* Li2NiO2 (space group Immm): PBEsol shear modulus (Hill average) 54.16 GPa, Young's modulus (Hill average) 138.8 GPa, Poisson's ratio (Hill average) 0.281, longitudinal speed of sound in a polycrystal 6.847 km/s, transverse speed of sound in a polycrystal 3.779 km/s
* PtCu5 (space group C2/m), +0.5% uniaxial strain along [001]: PET-OMAD-S (machine-learned potential) energy relative to the unstrained cell 0.109 meV/atom, uniaxial stress, positive in tension 0.586 GPa
* SbVSe<sub>4</sub>, isolated sheet: PBE work function 5.44 eV
* Zr<sub>5</sub>HfN<sub>6</sub> (space group C2/m): PBE density of states within about 0.4 eV of the Fermi level 0.331 states/eV per atom